Compound; Symmetry; Functional; Result
AgI2; P-1; r²SCAN+rVV10; "Vzz at the Ag nucleus 3.72 ×10²¹ V/m²; EFG asymmetry parameter η at the Ag site 0.41"
monoclinic H1 O2 Pm1; P2₁/m, #11; r2SCAN; "Vzz at the H nucleus 4.55 ×10²¹ V/m²; EFG asymmetry parameter η at the H site 0.00; magnitude of CQ(H) 0.315 MHz; highest NQR transition frequency for H 0.236 MHz"
TbB2; P6/mmm; r2SCAN; "Vzz at the B nucleus 0.33 ×10²¹ V/m²; EFG asymmetry parameter η at the B site 0.00; magnitude of CQ(B) 0.322 MHz; highest NQR transition frequency for B 0.161 MHz"
monoclinic Cu2 F8 Pd1; P2₁/c, #14; r²SCAN+U; "Vzz at the Cu nucleus -23.0 ×10²¹ V/m²; EFG asymmetry parameter η at the Cu site 0.14; magnitude of CQ(Cu) 122 MHz; highest NQR transition frequency for Cu 61.4 MHz"